According to r²SCAN+rVV10, Mn$_{2}$Bi$_{2}$Cs$_{9}$Cl$_{7}$ (I4/mmm, #139) has a magnetic moment per atom of 0.0 μB/atom.
According to r2SCAN meta-GGA, MoCaSr$_{2}$O$_{6}$ (Pmmn, #59) has a magnetic moment per atom of 0.0 μB/atom.